First-principles data

compound, space group, case, method, nearest-neighbor Bi-O distance (charge state 0) [angstrom], Bi dopant offset from the lattice site at q = 0 [angstrom], nearest-neighbor Bi-O distance (charge state -1) [angstrom], Bi dopant offset from the lattice site at q = -1 [angstrom]
MgAl2O4 spinel, Fd-3m, Bi on Mg's site, HSE06, 2.12, 0.32, 2.14, 0.45